{"formula": "LaRbO2", "sg": "R-3m, no. 166", "xc": "PET-OMAD-S (machine-learned potential)", "shear modulus (Hill average) [GPa]": 60.03, "Young's modulus (Hill average) [GPa]": 146.9, "elastic constant C11 [GPa]": 180.1, "elastic constant C12 [GPa]": 50.62, "elastic constant C13 [GPa]": 12.34, "elastic constant C33 [GPa]": 294.4}
{"formula": "ZnMgSSe", "sg": "R3m, no. 160", "xc": "GGA-PBEsol", "shear modulus (Hill average) [GPa]": 21.91, "Young's modulus (Hill average) [GPa]": 58.58, "elastic constant C11 [GPa]": 94.13, "elastic constant C12 [GPa]": 42.61, "elastic constant C13 [GPa]": 39.02}